First-principles data

| Compound | Case | Theory | Remark | O K-edge absorption onset shift relative to the same atom without the defect [eV] | O K-edge XAS centroid shift vs. the same atom in the defect-free structure [eV] |
|---|---|---|---|---|---|
| low-density amorphous InGaZnO₄ (4.75 g/cm³) | O atom (of a hydroxyl; neighbours In at 2.06 Å (which has 4 O), In at 2.30 Å (5 O); H at 0.968 Å; 0.97 Å from the defect) at interstitial H (charge +1; as a hydroxyl; nearest metals In at 2.6 Å, In at 2.6 Å, Zn at 3.7 Å, Zn at 3.7 Å and Zn at 3.8 Å) | r2SCAN with half a core hole | such values missed their lab check; a learned potential made the glass | 2.01 | 1.53 |
| amorphous phase of In-Ga-Zn-O with 5:1:6 cation stoichiometry | O atom (of a hydroxyl; neighbours Zn at 1.94 Å (which has 4 O), Zn at 2.22 Å (5 O), In at 2.26 Å (6 O); H at 0.991 Å; 0.99 Å from the defect) at interstitial H (charge +1; as a hydroxyl; nearest metals Zn at 2.2 Å, Zn at 2.3 Å, Zn at 2.4 Å, In at 2.8 Å and In at 2.9 Å) | LAK with a full core hole on r2SCAN geometries | such values missed their lab check; a learned potential made the glass | 1.90 | 0.82 |